Σ51 (551)[1-10] symmetric tilt grain boundary in rock-salt MgO; PBEsol (remark: from thin grains and few k-points, so it can be tenths of an eV off; a lower structure may exist); highest occupied level vs. bulk VBM 0.11 eV; lowest unoccupied level relative to the bulk conduction band minimum -1.19 eV